First-principles data

compound & case & method & remark & result \\
\hline
bare W(110) surface & reaction MeSH → CH3S* + H* (by C-H scission; MeSH = methanethiol), at a gas pressure of 10 Pa, in a 1.13 nm² simulation cell & transition-state theory on rev-vdW-DF2//r2SCAN+rVV10 & this method missed its lab check on sticking probabilities; with estimated vibrations & log10 of the first-order rate constant for reaction of the adsorbed species, in s⁻¹, at 250 °C 7.1 \\
amorphous TiO2 with 4.1 OH per nm² & reaction [C5H7O2]* + Hf(NMe2)4 → NMe2* + [C5H7O2]Hf(NMe2)3* (Hf(NMe2)4 = tetrakis(dimethylamido)hafnium) at a full inhibitor layer of acetylacetone (enol) (bound by Hacac + OH* → C5H7O2* + H2O; 2.0 per nm²), less one molecule per cell,, 1.46 nm² cell, gas at 10 Pa & transition-state theory on HSE06-D3(BJ)//r2SCAN+rVV10 & not checked against measurements; from a constrained structure, not a true saddle; one patch of a glass that a learned potential made; with estimated vibrations & log10 of the first-order rate constant for reaction of the adsorbed species, in s⁻¹, at 250 °C -1.6 \\
a-Al2O3 slab with 7.2 surface OH per nm² & reaction BuCCH → C6H9* + H* (by C-H scission; BuCCH = 1-hexyne), at a gas pressure of 10 Pa, in a 1.11 nm² simulation cell & transition-state theory on HSE06-D3(BJ)//r2SCAN+rVV10 & r2SCAN+rVV10 missed its lab check on sticking probabilities; a lower path may exist; includes a surface proton's move; one patch of a glass that a learned potential made; the slab has a lower form; with estimated vibrations & log10 of the first-order rate constant for reaction of the adsorbed species, in s⁻¹, at 250 °C -1.5 \\
bare Cu(111) & reaction [C5H4N]* + HfCl4 → Cl* + [C5H4N]HfCl3* at a full inhibitor layer of pyridine (bound by pyridine → C5H4N* + ½ H2; 4.7 per nm²), less one molecule per cell,, 1.48 nm² cell, gas at 10 Pa & transition-state theory on rev-vdW-DF2//r2SCAN+rVV10 & not checked against measurements; from a constrained structure, not a true saddle; with estimated vibrations & log10 of the first-order rate constant for reaction of the adsorbed species, in s⁻¹, at 250 °C -1.1 \\
a-SiO2 slab with 4.1 surface OH per nm² & reaction Mo(CO)6 → Mo(CO)5* + CO at a full inhibitor layer of trimethoxy(phenyl)silane (bound by SiPh(OMe)3 + H* → SiC8H11O2* + CH4O; 2.1 per nm²), at a gas pressure of 10 Pa, in a 1.45 nm² simulation cell & transition-state theory on rev-vdW-DF2//r2SCAN+rVV10 & not checked against measurements; from a constrained structure, not a true saddle; one patch of a glass that a learned potential made; the slab has a lower form; with estimated vibrations & log10 of the first-order rate constant for reaction of the adsorbed species, in s⁻¹, at 250 °C -7.8 \\
hydroxylated (-111) surface of monoclinic ZrO2, with 4.5 bridging OH groups per nm² & reaction MoCp2H2 → MoH(C5H5)2* + H* (MoCp2H2 = bis(cyclopentadienyl)dihydridomolybdenum), at a gas pressure of 10 Pa, in a 1.33 nm² simulation cell & transition-state theory on ωB97M-V//r2SCAN+rVV10 & r2SCAN+rVV10 missed its lab check on sticking probabilities; includes a rearrangement of the surface; with estimated vibrations & log10 of the first-order rate constant for reaction of the adsorbed species, in s⁻¹, at 250 °C -11.6 \\
amorphous Si3N4, surface groups: 4.3 NH2/nm² + 4.3 NH/nm² & reaction N-H* + HfI4 → N-HfI3* + HI at a full inhibitor layer of acetylacetone (enol) (bound by Hacac + NH2* → C5H7O2* + NH3; 3.4 per nm²), less one molecule per cell,, at a gas pressure of 10 Pa, in a 1.16 nm² simulation cell & transition-state theory on ωB97M-V//r2SCAN+rVV10 & not checked against measurements; from a constrained structure, not a true saddle; its edge-sharing tetrahedra may be unusually reactive; one patch of a glass that a learned potential made; the slab has a lower form; with estimated vibrations & log10 of the first-order rate constant for reaction of the adsorbed species, in s⁻¹, at 250 °C -15.6 \\
a-Si2N2O (NH2: 1.7 nm⁻², OH: 3.4 nm⁻², NH: 3.4 nm⁻²) & reaction BuSH → SBu* + H* (by S-H scission, opening one of the surface's Si-N bonds; BuSH = butanethiol), at a gas pressure of 10 Pa, in a 1.18 nm² simulation cell & transition-state theory on ωB97M-V//r2SCAN+rVV10 & r2SCAN+rVV10 missed its lab check on sticking probabilities; its edge-sharing tetrahedra may be unusually reactive; one patch of a glass that a learned potential made; the slab has a lower form; with estimated vibrations & log10 of the first-order rate constant for reaction of the adsorbed species, in s⁻¹, at 250 °C -4.6 \\
a-Ta2O5 slab with 4.7 surface OH per nm² & reaction Ru(tmm)(CO)3 → Ru(tmm)(CO)2* + CO (Ru(tmm)(CO)3 = tricarbonyl(trimethylenemethane)ruthenium) at a full inhibitor layer of ethanol (bound by EtOH + OH* → C2H5O* + H2O; 4.7 per nm²), at a gas pressure of 10 Pa, in a 1.27 nm² simulation cell & transition-state theory on rev-vdW-DF2//r2SCAN+rVV10 & not checked against measurements; a surface atom is drawn up, over an unknown barrier; from a constrained structure, not a true saddle; one patch of a glass that a learned potential made; the slab has a lower form; with estimated vibrations & log10 of the first-order rate constant for reaction of the adsorbed species, in s⁻¹, at 250 °C -21.8 \\
bare Ru(0001) surface & reaction HfCl4 → HfCl3* + Cl* at a full inhibitor layer of ethanol (bound by EtOH → C2H5O* + ½ H2; 5.7 per nm²), at a gas pressure of 10 Pa, in a 1.57 nm² simulation cell & transition-state theory on optB88-vdW//r2SCAN+rVV10 & not checked against measurements; a higher saddle may lie on the way; from a constrained structure, not a true saddle; the inhibitors move aside, over an unknown barrier; the top may be a constrained point on the way into the layer; with estimated vibrations & log10 of the first-order rate constant for reaction of the adsorbed species, in s⁻¹, at 250 °C 8.1 \\
bare Pt(111) surface & reaction HfCl4 → HfCl3* + Cl* at a full inhibitor layer of acetic acid (bound by AcOH → C2H3O2* + ½ H2; 7.2 per nm²), at a gas pressure of 10 Pa, in a 1.67 nm² simulation cell & transition-state theory on rev-vdW-DF2//r2SCAN+rVV10 & not checked against measurements; a higher saddle may lie on the way; from a constrained structure, not a true saddle; includes a rearrangement of the surface; the inhibitors move aside, over an unknown barrier; the top may be a constrained point on the way into the layer; with estimated vibrations & log10 of the first-order rate constant for reaction of the adsorbed species, in s⁻¹, at 250 °C 6.7 \\
a-HfO2 slab with 6.7 surface OH per nm² & reaction O-H* + Hf(NEtMe)4 → O-Hf(NEtMe)3* + HNEtMe (Hf(NEtMe)4 = tetrakis(ethylmethylamido)hafnium) at a full inhibitor layer of butylphosphonic acid (bound by BuPO3H2 + OH* → PC4H10O3* + H2O; 3.3 per nm²), at a gas pressure of 10 Pa, in a 1.19 nm² simulation cell & transition-state theory on optB88-vdW//r2SCAN+rVV10 & not checked against measurements; a structure isn't fully relaxed; from a constrained structure, not a true saddle; one patch of a glass that a learned potential made; other bonds change too; with estimated vibrations & log10 of the first-order rate constant for reaction of the adsorbed species, in s⁻¹, at 250 °C -33.1 \\
clean TiN(100) surface & reaction [C5H8O2]H* + RuO4 → [C5H8O2]ORuO2(OH)* at a full inhibitor layer of pivalic acid (bound by tBuCOOH → C5H9O2* + ½ H2; 3.9 per nm²), at a gas pressure of 10 Pa, in a 1.78 nm² simulation cell & transition-state theory on optB88-vdW//r2SCAN+rVV10 & not checked against measurements; an unconfirmed saddle; each molecule is taken to wait as the bound ion; its electronic state is in doubt; the adsorbed precursor is ionized, so this holds only at about one per cell; the reference layer relaxed to a lower form; with estimated vibrations & log10 of the first-order rate constant for reaction of the adsorbed species, in s⁻¹, at 250 °C -3.3 \\
Cu2O(100) with a bridging OH density of 5.6 nm⁻², as a model of the native oxide on Cu & reaction MoOCl4 → MoOCl3* + Cl*, at a gas pressure of 10 Pa, in a 1.43 nm² simulation cell & transition-state theory on optB88-vdW//r2SCAN+rVV10 & r2SCAN+rVV10 missed its lab check on sticking probabilities; a spin crossing wasn't calculated; an electron probably moves on adsorption & log10 of the first-order rate constant for reaction of the adsorbed species, in s⁻¹, at 250 °C 7.0 \\
bare Mo(110) surface & reaction Mo(PhEt)2 → Mo(PhEt)* + PhEt* (Mo(PhEt)2 = bis(ethylbenzene)molybdenum) at a full inhibitor layer of butanal (bound by butanal → C4H7O* + ½ H2; 5.9 per nm²), at a gas pressure of 10 Pa, in a 1.54 nm² simulation cell & transition-state theory on optB88-vdW//r2SCAN+rVV10 & not checked against measurements; a surface atom is drawn up, over an unknown barrier; from a constrained structure, not a true saddle; with estimated vibrations & log10 of the first-order rate constant for reaction of the adsorbed species, in s⁻¹, at 250 °C -66.9 \\
wurtzite CoO(0001) with 5.7 bridging OH per nm² (a model of cobalt's native oxide) & reaction [C4H9S]* + HfCl4 → Cl* + [C4H9S]HfCl3 at a full inhibitor layer of butanethiol (bound by BuSH + OH* → C4H9S* + H2O; 5.7 per nm²), less one molecule per cell,, 1.40 nm² cell, gas at 10 Pa & transition-state theory on HSE06-D3(BJ)//r2SCAN+rVV10 & not checked against measurements; from a constrained structure, not a true saddle; the constraint may raise the top; the products lie above the transition state; with estimated vibrations & log10 of the first-order rate constant for reaction of the adsorbed species, in s⁻¹, at 250 °C -0.2 \\
amorphous WO3, OH coverage 4.1 nm⁻² (native WOx model) & reaction O-H* + MoO2Cl2 → O-MoO2Cl* + HCl at a full inhibitor layer of butanethiol (bound by BuSH + OH* → C4H9S* + H2O; 4.1 per nm²), less one molecule per cell,, at a gas pressure of 10 Pa, in a 1.46 nm² simulation cell & transition-state theory on ωB97M-V//r2SCAN+rVV10 & not checked against measurements; one patch of a glass that a learned potential made; with estimated vibrations & log10 of the first-order rate constant for reaction of the adsorbed species, in s⁻¹, at 400 °C 3.4 \\
Si(100)-(2×1) with one Si–OH and one Si–H per dimer and all Si–OH sites along the same edge of the row & reaction O-H* + Ru(EtCp)2 → O-Ru(EtCp)* + EtCpH (Ru(EtCp)2 = bis(ethylcyclopentadienyl)ruthenium) at a full inhibitor layer of (dimethylamino)trimethylsilane (bound by SiMe3(NMe2) + H* → SiC3H9* + C2H7N; 3.4 per nm²), less one molecule per cell,, at a gas pressure of 10 Pa, in a 1.18 nm² simulation cell & transition-state theory on optB88-vdW//r2SCAN+rVV10 & not checked against measurements; a higher saddle may lie on the way; a spectator ligand has slipped on or left its metal; an unconfirmed saddle; with estimated vibrations & log10 of the first-order rate constant for reaction of the adsorbed species, in s⁻¹, at 250 °C -24.4 \\